intermetallic Pt$_2$CoAl$_3$ (P4/mmm), under uniaxial strain of +0.75% in the [110] direction / HISS (remark: without LO-TO splitting) / highest optical phonon frequency at Γ: 407 cm⁻¹
Si4Se7S (P3m1) / PET-OMat-S+D3(BJ) (machine-learned potential) / atomic volume: 21.1 Å3/atom
CsVAs2 (Fd-3m) / DFT (LDA) / computed electronic band gap: 0.00 eV
AgAsSc$_2$Se$_2$ (I-4m2), under uniaxial strain of +2% in the [100] direction / DFT-HSE06 / atomic volume: 28.1 Å3/atom
CuAl2-type Ta2Ni (I4/mcm) / PET-OMAD-S (machine-learned potential) / shear modulus (VRH average): 70.21 GPa / E$_{VRH}$: 188.7 GPa / c$_{11}$: 307.0 GPa / c$_{12}$: 156.7 GPa / c$_{13}$: 143.0 GPa / c$_{33}$: 309.6 GPa
CaMnO$_6$Si$_2$ (R-3), under uniaxial strain of -3% in the [11-20] direction / LC-ωPBE / lowest optical phonon frequency at Γ (imaginary shown as negative): 127.2 cm⁻¹
Sc$_3$Al$_2$N$_5$ (scandium aluminum nitride) (R-3m), (0001) plane strained biaxially by +3% / GW (G0W0 from r2SCAN) / computed E$_g$ (direct): 3.011 eV
TiMoS$_4$ (titanium molybdenum sulfide) (R3m), uniaxial ε_[1-100] = -2.4%, ε$_⊥$ = 0 / HSE06+D3(BJ) / computed electronic band gap: 0.00 eV
V2Mn (I4/mmm), -1.5% biaxial strain in the (110) plane, other dimensions held / HISS / computed electronic band gap: 0.00 eV
CuAu-ordered CGSe / rMS-RPBEl / ΔE$_f$: -0.38 eV/atom [measured: CuGaSe2 (I-42d): formation enthalpy -316.6 kJ/mol]
AsBrSe (P2$_1$/m) / r2SCAN+D3(BJ) / atomic volume: 26.6 Å3/atom
LaCuSb (lanthanum copper antimonide) (P6$_3$/mmc) / N12 / atomic volume: 23.6 Å3/atom